Calculated properties

The etch step (*Ge)2(*GeH)Ge• + CF4(g) → (*Ge)2(*GeH)GeF + CF3(g) (the dangling bond taking F from CF4) on H/Ge(100)-(2×1) with H-Ge-Ge-H dimers (1.28 nm² supercell) was studied in HSE06-D3(BJ)//r²SCAN+rVV10 (remark: not checked against measurements), where its adsorption energy of the pre-reaction complex (negative if exothermic) equals -0.16 eV, its reaction energy ΔEr (free reactants → free products) equals 0.77 eV, its reaction energy from separated reactants to adsorbed products equals 0.63 eV and its desorption energy of the gas-phase product equals 0.14 eV.
PtAl2 (platinum dialuminide) in Fm-3m, No. 225 (fluorite structure, uniaxial tension along [110], all other stress components relaxed) was studied in RPBE (remark: past the first instability in r2SCAN), where its true stress at 17.5% elongation equals 20.1 GPa.
Within rev-vdW-DF2, the reaction Al(CH3CH(CH2)CH3)* + H* → Al* + CH3CH(CH3)CH3* on Al-terminated D023-ZrAl3(110) (remark: this method missed its lab check) is found to have an Ea relative to separately adsorbed reactants of 1.80 eV.
An Ag-for-In substitution in bixbyite indium sesquioxide (6-fold O-coordinated In site, mean distance 2.18 Å, total magnetic moment 1 μB for q = +1 and 0 μB for q = 0, metastable configuration for q = 0) was studied in DD-r²SCAN + one-dimensional multiphonon theory with HSE06 coupling (remark: a lower electronic state was found; the host also self-traps holes; such values missed their lab check badly, and real capture can be far faster), where its direct nonradiative multiphonon hole capture cross section at T = 300 K, initial charge state 0 equals 1.5e-16 cm².
Within r²SCAN ΔSCF on r²SCAN+rVV10 geometries, a Si atom (bonded to 4 C) of intact adsorbed SiMe4 on bare monoclinic HfO2(001) (coverage 0.95 per nm²) (remark: its lab check passed, but had no case like this; the surface is metastable, as it has a lower form) is found to have a Si 2p3/2 BE (vs. E_vac of the adsorbate-free surface, one-point calibration to experiment) of 105.73 eV.
the arsenic vacancy (V_As) close to the interface of indium-terminated InAs(001) with HfO2 (interface 1, upper (001) surface of InAs, cation-terminated, adjoining HfO2: site 8.1 Å within InAs, bonded to 4 In) was studied in DFT-HSE06 (remark: one site in one model; one charge is only metastable; this method missed its lab check), where its +2/+1 CTL referenced to the VBM of amorphous HfO2 equals 2.34 eV, its thermodynamic transition level (+2/+1), energy below the conduction band minimum of amorphous HfO2 equals 3.21 eV, its (+1/0) charge transition level above the VBM of InAs equals 0.76 eV, its EC − Et (+1/0, InAs) equals -0.51 eV, its +1/0 CTL referenced to the VBM of amorphous HfO2 equals 3.32 eV and its thermodynamic transition level (+1/0), energy below the conduction band minimum of amorphous HfO2 equals 2.24 eV.
Within r²SCAN+rVV10, the band of the C-H stretch of CH2 bonded to C and two Ru (the higher in wavenumber of 2 such; 2 modes per cell) at the reacting site after the step Et* → CH2=CH2* + H* (earlier: Et is adsorbed alone) on bare Ru(0001) (1.0 nm² cell) (remark: the product may have lower forms) is found to have an average length of the bonds undergoing the stretching vibration of 1.088 Å and a bond-projected interatomic force constant in Cartesian coordinates of 31.6 eV/Å².
Within RPBE on r²SCAN+rVV10 geometries, a short-circuited Mo(110)/wurtzite Al0.67Sc0.33N(0001)/Mo(110) capacitor (8 cation planes thick, ordered alloy with zigzag chains of the rarer cation, bcc Mo strained to fit the film, single domain, with 1/3 F added for each outermost cation at its top interface, polarized toward the top interface) (remark: not checked against measurements) is found to have an internal electric field along the film normal (positive along the polarization) of 2.0 MV/cm.
a Si vacancy with 3 added H atoms near the Si3N4/Si(001) interface (at a depth of 1.2 Å in the Si from interface 1) was studied in DFT-HSE06 (remark: one site in one model; includes a wider rearrangement of the stack; its rebonding leaves an atom further out short of a bond; a nearby site is lower; a lower state of another sort isn't counted; its depth differs with its charge; not checked against measurements), where its binding energy (positive if bound) relative to 3 separate atoms of interstitial H 8.5 Å into the Si (Fermi level at the VBM of Si) equals 3.98 eV.
Within TASK on r²SCAN geometries, Sb-site-doped InSb (F-43m) with 4.5×10²⁰ Sn atoms per cm³ (3.12% of that sublattice) (ordered doping with neutral centers, lattice parameters constrained to undoped r2SCAN+rVV10 values, excluding spin-orbit coupling) (remark: the same calculation in HSE06 missed its lab check) is found to have a Moss–Burstein shift from rigid-band doping of the pure host to the same hole concentration of 0.407 eV, a hole optical mass from rigid-band filling of the pure host to the same carrier concentration of 0.362 m_0 and an unscreened intraband plasma energy ħω_p of the dopant-free host with the Fermi level rigidly shifted to the same hole density of 1.31 eV.
Within HSE06-D3(BJ) on r²SCAN+rVV10 geometries, one S atom on free-standing monolayer h-BN with a single B vacancy (where it lands) is found to have a total magnetic moment of 1 μ_B and a calculated electronic bandgap at the Gamma point (periodic sheet, 71 atoms) of 2.39 eV.
Within HSE06 on r²SCAN geometries, a Zn atom (bonded to 4 O; 2.75 Å from the defect) at interstitial H (charge -1; as a hydroxyl; nearest metals Ga at 2.5 Å, Zn at 2.6 Å, Ga at 2.7 Å, Zn at 2.7 Å and Zn at 2.9 Å) in amorphous Ga-Zn oxide (Ga:Zn = 2:1) (remark: such values missed their lab check; a learned potential made the glass; metals trap two of the electrons; includes a lasting rearrangement of the glass) is found to have a QCC C_Q for Zn-67 of 25.8 MHz.